DFT (r2SCAN) predicts that zinc blende Ga0.75Sc0.25N with B on 2.08% of the cation sites (stress-free, one quasi-random Ga35Sc12BN48 cell) (remark: not checked against measurements) has a total energy relative to the wurtzite structure of 48.4 meV per formula unit.

HSE06 on r²SCAN+rVV10 geometries gives Lu-doped zinc-blende Al0.67Sc0.33N (8.33% of cations replaced) (cell and ions relaxed to zero stress, single Al28Sc16Lu4N48 SQS cell) (remark: not checked against measurements) a total energy relative to the wurtzite structure of 133.4 meV per formula unit.

r²SCAN+rVV10 gives Ca/Ti co-substituted GaN in the layered hexagonal phase, kept flat, with cation-site fractions of 12.5% and 12.5%, respectively (cell and ions relaxed to zero stress, single Ga36Ca6Ti6N48 SQS cell) (remark: not checked against measurements) a total energy relative to the wurtzite structure of 300.0 meV per formula unit.

RPA@r²SCAN on r²SCAN+rVV10 geometries gives rock salt AlN (σ_ij = 0 for all components) (remark: the same calculation in r2SCAN+rVV10 missed its lab check) a total energy relative to the wurtzite structure of 313.4 meV per formula unit.

HSE06 on r²SCAN+rVV10 geometries predicts that Er-doped zinc-blende GaN (25% of cations replaced) (cell and ions relaxed to zero stress, single Ga36Er12N48 SQS cell) (remark: not checked against measurements) has a total energy relative to the wurtzite structure of 77.8 meV per formula unit.

DFT (r2SCAN) predicts that Yb-substituted AlN in the rocksalt structure (Yb cation-site fraction 25%) (cell and ions relaxed to zero stress, single Al36Yb12N48 SQS cell) (remark: the same calculation in r2SCAN+rVV10 missed its lab check) has a total energy relative to the wurtzite structure of 350.4 meV per formula unit.

DFT-PBEsol predicts that zinc blende ZnO with Ca on 4.17% of the cation sites (stress-free, one quasi-random Zn46Ca2O48 cell) (remark: not checked against measurements) has a total energy relative to the wurtzite structure of 16.2 meV per formula unit.

DFT-PBEsol predicts that layered hexagonal (held flat) AlN with Zn on 25% of the cation sites and V on 12.5% of the cation sites (stress-free, one quasi-random Al30Zn12V6N48 cell) (remark: not checked against measurements) has a total energy relative to the wurtzite structure of 153.0 meV per formula unit.